{"formula": "Al2 As5 B2 In1", "sg": "Imm2, No. 44", "xc": "DFT-HSE06", "calculated bandgap [eV]": 0.7}
{"formula": "C5 Si3 Ta2", "sg": "P3m1, No. 156", "xc": "DFT-HSE06", "calculated bandgap [eV]": 0.0}
{"formula": "Ca3 Y1", "sg": "Pm3̄m, No. 221", "xc": "DFT-HSE06", "calculated bandgap [eV]": 0.0}
{"formula": "Al6AsSb5", "sg": "P3m1", "case": "on the lattice of Ga6AsSb5", "xc": "HISS", "calculated bandgap [eV]": 1.5}